* monoclinic Li₂TaNbO₆ in C2, no. 5: PBE (remark: doubtful: it includes the strain energy of another functional's geometry) formation enthalpy -2.6 eV atom⁻¹
* orthorhombic FeNi₂ in Pmmm, no. 47: PBEsol formation enthalpy 0.0 eV atom⁻¹
* RuIr in P4/mmm: MACE-MPA-0 (machine-learned potential) formation enthalpy 0.0 eV atom⁻¹
* NbMoN2 in Imm2: PBE (remark: doubtful: it includes the strain energy of another functional's geometry) formation enthalpy -0.8 eV atom⁻¹